First-principles data

- orthorhombic LaPd2Ga (space group Pnma), face: (1 0 1): r2SCAN surface energy γ of the (101) face with its energetically favored termination 0.98 J m-2
- Th2Zr3Ge4 (space group Pnma), face: (1 0 1): r2SCAN surface energy γ of the (101) face with its energetically favored termination 1.54 J m-2